1. monoclinic AgYCaS3 in C2/m, no. 12, Te atom occupying a S lattice site (next to 4 Ag and 2 Y), site fraction 1/18: mBEEF (remark: doubtful: it includes the strain energy of another functional's geometry) substitution energy 0.99 eV